body-centered cubic vanadium, (321) facet by DFT (r2SCAN) → WF 4.22 eV [measured: V (bcc, Im-3m): work function 4.3 eV (photoelectric emission)]
orthorhombic Ca7Ga3N2 [Cmmm, no. 65], (100) facet by DFT (PBEsol) → surface energy 0.70 J/m2
Sn(PO4)(OH) [P-1] by hybrid DFT (HSE06) → calculated energy band gap 5.28 eV
antiperovskite Sr3SbN by DFT (r2SCAN) → bulk modulus B 50 GPa
orthorhombic Ca3CuSi2 [Pnma, no. 62], (101) facet by r2SCAN+rVV10 → surface energy 0.72 J/m2
orthorhombic MnPt2Cu5 [Pbam, no. 55] by DFT (r2SCAN) → largest site-resolved magnetic moment 3.98 μ_B, spontaneous magnetization 0.00 T, magnitude of the spin polarization at the Fermi level 0.00 %, E(lowest non-FM order) − E(FM) -24 meV per magnetic atom
pseudowollastonite-type strontium germanate [C2/c, no. 15], (11-1) facet by DFT (r2SCAN) → surface energy 0.76 J/m2
monoclinic CaInO2Cl [C2/m, no. 12] by G0W0@r2SCAN → calculated Eg (G0W0) 5.08 eV
rhombohedral Sr12CaAu7 [R-3, no. 148] by DFT (r2SCAN) → ΔHf -0.56 eV per atom
CaBi2O4 [C2/m], (100) surface by HSE06, as a correction to r2SCAN+rVV10 → ionization energy of the lowest-energy surface (HSE06) 5.14 eV, electron affinity (EA) from the HSE06 hybrid functional 1.42 eV
Cu2SiTe3 [Cc] by r2SCANh → calculated energy band gap 0.94 eV
orthorhombic La3AlTe6 [Cmc2_1, no. 36], neutral point defect V_La by r2SCAN+rVV10 → net magnetic moment of the vacancy supercell relative to the pristine supercell 0.00 μ_B